In6BiSbTe4 [C2/m, No. 12]
functional: OFR2
density of states within about 0.4 eV of the Fermi level: 0.333 states/eV per atom

Hf2TiZr6Ag3 [Cmmm]
functional: PBEsol
density of states within about 0.4 eV of the Fermi level: 0.848 states/eV per atom

WTe2O8 [P-3m1, No. 164]
functional: TASK
density of states within about 0.4 eV of the Fermi level: 0.203 states/eV per atom

Y2MnRe3Al4C2 [Fmmm]
functional: rMS-RPBEl
density of states within about 0.4 eV of the Fermi level: 0.499 states/eV per atom
spin polarisation near the Fermi level: -2.49 %
largest spin moment on one atom: 2.022 μB